DFT results

triberyllium dinitride (Be₃N₂) (Pmma, orthorhombic); DFT-r2SCAN; ρ: 2.74 g/cm³; cohesive energy per atom: 5.35 eV/atom; vs measured: Be3N2 (α, cubic, Ia-3): density 2.71 g/cm³ (theoretical)
AlCoNa₂O₄ (Imma, orthorhombic); DFT-r2SCAN; ρ: 4.45 g/cm³; energy above the convex hull of competing phases: 78 meV per atom; cohesive energy per atom: 4.85 eV/atom
ZnCoVTi₂Si (Cmcm, orthorhombic); DFT-r2SCAN; volume per atom: 13.9 Å³ per atom
BaMnGa3 (Pm-3m); SCAN; net spin moment: 0.00 μB/atom
Mn₃Ti₂Zr₃ (P6₃/mcm, hexagonal); DFT-r2SCAN; ρ: 6.01 g/cm³; energy above the convex hull of competing phases: 44 meV per atom; cohesive energy per atom: 4.57 eV/atom; N(EF): 1.06 per eV per atom
MoLa₂O₆ (P2₁/c, monoclinic); DFT-r2SCAN; rigidity modulus: 55 GPa; Young modulus: 145 GPa
Fe3ReO8 (P1); DFT-HSE06; calculated lowest direct bandgap: 2.74 eV; ρ: 4.00 g/cm³; energy above the convex hull of competing phases: 112 meV per atom
TaNiN₂ (C2/m, monoclinic); DFT-r2SCAN; rigidity modulus: 62 GPa; Young modulus: 170 GPa